Computed values

The (001) surface of galena (PbS) (Fm-3m) (5.9 Å film) was studied in LAK, where its calculated smallest direct gap equals 2.392 eV. As measured, bulk PbS (rocksalt, Fm-3m) has a smallest direct gap of 0.41 eV (300 K).

Within DFT (PBE), the (100) surface of GeHfO4 (Cmmm) (9.8 Å film) is found to have a mean distance to the nearest neighbour of 1.914 Å, a distance between the film's outermost nuclei of 9.159 Å and a shortest distance between two atoms of 1.807 Å.

A V_Si^{0} center (next to 2 Hf, 2 Si and 4 Ti) in ordered Hf0.5Ti0.5Si2 (P-1) (36-atom cell, chemical potentials of the pure elements) was studied in DFT (r2SCAN) (remark: doubtful: it includes the strain energy of another functional's geometry), where its formation energy equals 0.47 eV.

Pd2HgTe3 (P-3m1) was studied in PW91, where its density of states within about 0.4 eV of the Fermi level equals 0.329 states/eV per atom.

Within DFT (PBE), Al2AsBi(11-20) surface (R3m) (6.4-Å-thick slab) is found to have a mean distance to the nearest neighbour of 2.554 Å, a distance between the film's outermost nuclei of 5.141 Å and a shortest distance between two atoms of 2.461 Å.

Within PBE+D3, a (1 1 1)-oriented surface of vacancy-ordered double perovskite cesium hexabromostannate(IV) (Fm-3m) (12.5-Å-thick slab) (remark: doubtful: it includes the strain energy of another functional's geometry) is found to have a surface energy of 0.17 J/m².

ordered InAlAs0.75P0.25Bi (Imm2) was studied in DFT (PBEsol), where its formation energy equals -0.06 eV per atom.

A sheet of SnSSe (C2/m) (1 ML) was studied in GLLB-SC, where its hole mass (harmonic mean over directions) equals 0.531 m_e.

Within PET-OMat-S (machine-learned potential), Nb3MoCo2 (Fmm2) is found to have a shear modulus (Hill average) of 64.87 GPa and a Young's modulus (Hill average) of 176.0 GPa.

Within DFT (PBEsol), a C_Si^{0} center in NbSiC2 (P3m1) (36 atoms per supercell) is found to have a mean outward shift of the defect site's first shell of neighbours of -0.260 Å and a largest shift of a host atom of 0.381 Å.

Within HSE06@PBE, a Se_S center in ZnGaPS (R3m) (on 1 of 7 sublattice sites) is found to have a calculated widest gap near the Fermi level of 2.711 eV and a calculated gap between filled and empty levels of 2.711 eV.

Within DFT (LDA), a V_Pt^{0} center (next to 8 Pt and 4 Sn) in Pt6GaSn (P4/mmm) (32 atoms per supercell) is found to have a density of states within about 0.4 eV of the Fermi level of 0.481 states/eV per atom.